When ZnGa<sub>6</sub>SiN<sub>8</sub> (space group P-42m) is calculated with GGA-PBEsol, the lowest zone-centre optic mode frequency (negative when imaginary) is 141.4 1/cm.

We ran PET-OMat-S (machine-learned potential) on Sc<sub>2</sub>In<sub>3</sub>GaN<sub>6</sub> (space group Cm) and found that its lowest zone-centre optic mode frequency (negative when imaginary) is 86.95 1/cm.

When SnPbSi<sub>2</sub>O<sub>8</sub> (space group Imm2) is calculated with MACE-MPA-0 (machine-learned potential), the lowest zone-centre optic mode frequency (negative when imaginary) is -255.1 1/cm.

We ran PW91 on ordered Sc<sub>0.5</sub>Al<sub>0.5</sub>N (space group P4/mmm) and found that its lowest zone-centre optic mode frequency (negative when imaginary) is 161.9 1/cm.

We ran MACE-MPA-0 (machine-learned potential) on TlGaPAs (space group Pmm2) (+1.5% biaxial strain in the (001) plane) and found that its lowest zone-centre optic mode frequency (negative when imaginary) is 49.68 1/cm.

When hcp Cu (space group P6<sub>3</sub>/mmc) is calculated with GGA-PBE, the lowest zone-centre optic mode frequency (negative when imaginary) is 107.0 1/cm.

When a 2D sheet of MoSeTe (-2.4% biaxial strain in its plane) is calculated with Stillinger-Weber (force field), the lowest zone-centre optic mode frequency (negative when imaginary) is 136.6 1/cm.

We ran MACE-MPA-0 (machine-learned potential) on FeIr<sub>3</sub>Ni<sub>3</sub>Ge (space group P4mm) (remark: not the ground state) and found that its lowest zone-centre optic mode frequency (negative when imaginary) is 94.24 1/cm.

We ran GGA-PBEsol on Ga<sub>2</sub>AlPAs<sub>2</sub> (space group I-4m2) (-3.6% biaxial strain in the (100) plane) and found that its lowest zone-centre optic mode frequency (negative when imaginary) is 73.33 1/cm.

When TiNbRu<sub>2</sub> (space group Fm-3m) is calculated with GGA-PBE, the lowest zone-centre optic mode frequency (negative when imaginary) is 171.1 1/cm.

When In<sub>6</sub>P<sub>2</sub>NAs<sub>3</sub> (space group P31m) is calculated with MACE-MPA-0 (machine-learned potential), the lowest zone-centre optic mode frequency (negative when imaginary) is 50.49 1/cm.

We ran PET-OMat-S (machine-learned potential) on Cs<sub>2</sub>PdAs<sub>2</sub> (space group Cmcm) and found that its lowest zone-centre optic mode frequency (negative when imaginary) is 31.91 1/cm.